First-principles data

hexagonal TaMnGe (space group P6̄2m), (101̄0)-oriented surface, 22.2 Å film | HSE06 hybrid DFT (remark: doubtful: the result may owe much to the strain of another method's geometry) | total magnetic moment per atom: 1.0 μB/atom
hexagonal UCuGa (space group P6₃/mmc), (101̄0)-oriented surface, 7.9 Å film | DFT (PBEsol) | total magnetic moment per atom: 0.8 μB/atom
hexagonal VCo₃ (space group P6₃/mmc), (0001)-oriented surface, 6.0 Å film | DFT (PBEsol) (remark: doubtful) | total magnetic moment per atom: 0.6 μB/atom
Fe₄PtNi, (110)-oriented slab, about 8 Å thick (on the ordered crystal's own axes), with Ru for the outermost Fe | HSE06 hybrid DFT | total magnetic moment per atom: 1.4 μB/atom
monoclinic CrPd₂Au₆ (space group C2/m) | DFT (PBEsol) (remark: not the ground state) | total magnetic moment per atom: 0.4 μB/atom
EuCrO₃, (001)-oriented slab, about 8 Å thick, with S for the outermost O | DFT (PBEsol) | total magnetic moment per atom: 1.8 μB/atom
hexagonal VNi₆Ge₆ (space group P6/mmm), (101̄1)-oriented surface, 11.3 Å film | r2SCAN+rVV10 | total magnetic moment per atom: 0.3 μB/atom
Ir4CoAl5 (space group P4/mmm), (110) surface, 4.2 Å film | HSE06 hybrid DFT | total magnetic moment per atom: 0.1 μB/atom
LaScTi2O6 (space group R3) | DFT (PBEsol) | total magnetic moment per atom: 0.2 μB/atom
Ti2TaNbO8 (space group Immm) | r2SCAN meta-GGA | total magnetic moment per atom: 0.2 μB/atom
OsHBrCl5 (space group Cm) | r2SCAN+D3(BJ) | total magnetic moment per atom: 0.4 μB/atom
orthorhombic Rb₂Co₂NiS₄ (space group Fmmm), (110)-oriented surface, 4.9 Å film | r2SCAN meta-GGA | total magnetic moment per atom: 0.4 μB/atom